scission of surface-bound Ru(PF3)5 into surface-bound Ru(PF3)4 and PF3 on Ru(0001) predosed with N to 3.8 atoms/nm² (simulation cell of 1.59 nm² in the surface plane) was studied in rev-vdW-DF2 (remark: this method missed its lab check on clean surfaces' barriers; the barrier may be too high, as the path starts above the reactants' lowest state; the clean surface's cell may differ in width; the clean surface's value is doubtful; further bonds break past the saddle), where its coverage-induced shift of the transition-state energy from its clean-surface value, both relative to the gas phase equals 0.55 eV.
Within r2SCAN+rVV10//rev-vdW-DF2, MoCl5* → MoCl4* + Cl* on Mo(110) already carrying 10.7 × 10¹⁴ O adatoms/cm² (simulation cell of 1.12 nm² in the surface plane) (remark: the same calculation in rev-vdW-DF2 missed its lab check on clean surfaces' barriers; the layer has a lower arrangement that the search missed; the layer rearranges into a higher form than its reference, and a lower one may exist; the clean surface's value is doubtful; further bonds break past the saddle) is found to have a coverage-induced shift of the transition-state energy from its clean-surface value, both relative to the gas phase of 4.31 eV.
NH3* dissociation to NH2* and H* on the Rh(111) surface at a Cp precoverage of 1.3 nm⁻² (simulation cell of 1.57 nm² in the surface plane) was studied in r2SCAN+rVV10//rev-vdW-DF2 (remark: the same calculation in rev-vdW-DF2 missed its lab check on clean surfaces' barriers; the slab's lower magnetic state isn't used; the clean surface's cell may differ in width), where its coverage-induced shift of the transition-state energy from its clean-surface value, both relative to the gas phase equals 0.16 eV.